First-principles data

stannite CuInMn2Se4
functional: TASK
calculated electronic band gap: 1.7 eV

Au3VSe4 (P-43m)
functional: r2SCAN
lowest optical phonon frequency at Γ (imaginary shown as negative): 25.38 cm-1

Hg3ZnSeTe3 (Pm)
functional: r2SCAN
lowest optical phonon frequency at Γ (imaginary shown as negative): 12.36 cm-1

HgMg3Se2Te2 (R3m, no. 160)
functional: B1WC
calculated direct band gap: 1.288 eV

CdCs2Na2P2 (R-3m, no. 166)
functional: PBEsol
remark: doubtful
static dielectric constant ε_0: 9

BaMgO2 (P4/nmm)
functional: PBEsol
static dielectric constant ε_0: 22

HfNi5 (Cmmm, no. 65), (100) biaxial strain, ε = +3%
functional: PBEsol
mean atomic volume: 12 Å³ per atom

Cd3Zn3S2Te4 (P3m1), +3.38% shear strain between [1-100] and [0001]
functional: GW (G0W0@r²SCAN)
calculated electronic band gap: 1.0 eV

S2Se4SnZr2 (P3m1, no. 156), uniaxially strained by +1.2% along [11-20]
functional: r²SCAN+D3(BJ)
strain energy: 1.258 meV atom⁻¹
uniaxial tensile stress (negative in compression): 1.341 GPa

CrTa5 (P4/mmm, no. 123)
functional: SevenNet-l3i5 (machine-learned potential)
formation enthalpy: 0.0 eV atom⁻¹

TiZn5 (Cmmm)
functional: r2SCAN
mean density of states in a window of roughly ±0.2 eV centred on E_F: 0.432 states/eV per atom

TaTiZn4 (P4/mmm, no. 123), in the TiVZn4 lattice
functional: HSEsol+SOC
mean density of states in a window of roughly ±0.2 eV centred on E_F: 0.322 states/eV per atom

GeHfPd (P-6m2, no. 187)
functional: PET-OMat-S (machine-learned potential)
shear modulus (VRH average): 66.82 GPa
Hill-averaged Young's modulus: 173.1 GPa
elastic tensor component C11: 261.5 GPa
elastic tensor component C12: 121.4 GPa
elastic tensor component C13: 82.10 GPa
elastic tensor component C33: 197.7 GPa

LiN2Ta (I-42d, no. 122)
functional: PBEsol
mean atomic volume: 13 Å³ per atom

CsYSe2 (P-3m1)
functional: PBEsol
θ_D^el: 214.5 K

Pd3S2 (R32)
functional: HSE06
formation enthalpy: -0.3 eV atom⁻¹

Al2As3In3P2 (R3m, no. 160), (0001) biaxial strain, ε = -1%
functional: GFN1-xTB (tight binding)
mean atomic volume: 24 Å³ per atom

wurtzite CdTe, under biaxial strain of +1.5% in the (11-20) plane, other dimensions fixed
functional: Stillinger-Weber (force field)
strain energy: 3.130 meV atom⁻¹
avg. in-plane stress (+ = tension): 0.944 GPa

Ca3Se4Sn (Pm-3m, no. 221)
functional: PBEsol
formation enthalpy: -1.6 eV atom⁻¹

Zr2TiNi (P4/mmm)
functional: PET-OMAD-S (machine-learned potential)
lowest optical phonon frequency at Γ (imaginary shown as negative): 112.7 cm-1

BaInSiF (P4/nmm)
functional: PET-MAD-S 1.6 (machine-learned potential)
lowest optical phonon frequency at Γ (imaginary shown as negative): 54.05 cm-1

Cd4KSb3 (P4/mmm, no. 123)
functional: MACE-MPA-0 (machine-learned potential)
elastic tensor component C44: 0.36 GPa
ν_VRH: 0.439
polycrystalline longitudinal sound velocity: 2.108 km/s
polycrystalline shear wave velocity: 0.694 km/s
θ_D^el: 74.19 K

Ca2Au2SeTeF2 (P4mm)
functional: vdW-DF3-opt2
formation enthalpy: -1.9 eV atom⁻¹

GaNTi2 MAX phase
functional: PBEsol
mean atomic volume: 13 Å³ per atom